compound, space group, case, theory, remark, result
TiTaSiGe, "Pmmm, orthorhombic", -, r²SCAN, -, density of electronic states g(E) within roughly 0.2 eV on either side of the Fermi level 0.431 states/eV per atom
BaLaSi4, "P2/m, monoclinic", -, WC, -, density of electronic states g(E) within roughly 0.2 eV on either side of the Fermi level 0.477 states/eV per atom
PtNi3Ge4, "Cmmm, orthorhombic", -, GGA-PBEsol, -, density of electronic states g(E) within roughly 0.2 eV on either side of the Fermi level 0.495 states/eV per atom
YSn3, "Fm-3m, cubic", at 2 GPa, r²SCAN+D3(BJ)+SOC, -, density of electronic states g(E) within roughly 0.2 eV on either side of the Fermi level 0.661 states/eV per atom
CsN2, "I4/mmm, tetragonal", -, LDA, -, density of electronic states g(E) within roughly 0.2 eV on either side of the Fermi level 0.568 states/eV per atom; Fermi velocity averaged over the Fermi surface 4.206 10⁵ m/s
LiPbN, "P4_2/mmc, tetragonal", at 1.5 GPa, GGA-PBE, -, density of electronic states g(E) within roughly 0.2 eV on either side of the Fermi level 0.244 states/eV per atom
W3Mo4, "Fmmm, orthorhombic", +1.6% (001) biaxial strain, GGA-PBE, -, density of electronic states g(E) within roughly 0.2 eV on either side of the Fermi level 0.570 states/eV per atom; strain energy Es 11.09 meV per atom; ⟨σ∥⟩ (tension positive) 6.949 GPa
BaAl4, "I4/mmm, tetragonal", at 2 GPa, r²SCAN, -, density of electronic states g(E) within roughly 0.2 eV on either side of the Fermi level 0.243 states/eV per atom
InBSb2, P3m1, -, PBE+D3(BJ), -, density of electronic states g(E) within roughly 0.2 eV on either side of the Fermi level 0.250 states/eV per atom; Fermi velocity averaged over the Fermi surface 5.050 10⁵ m/s
CdGePBi, "R3m, rhombohedral", -, rev-vdW-DF2, doubtful, density of electronic states g(E) within roughly 0.2 eV on either side of the Fermi level 0.290 states/eV per atom
Na2CoRuO4, "C2/m, monoclinic", "(100) in-plane biaxial strain of +2.4%, no out-of-plane cell relaxation", GGA-PBE, -, density of electronic states g(E) within roughly 0.2 eV on either side of the Fermi level 0.629 states/eV per atom; spin polarization near EF -78.62 %; largest single-site spin moment (m_max) 2.580 μB; strain energy Es 10.15 meV per atom; ⟨σ∥⟩ (tension positive) 5.635 GPa
AlB2N2P, Cm, -, revPBE+D3(BJ), -, density of electronic states g(E) within roughly 0.2 eV on either side of the Fermi level 0.153 states/eV per atom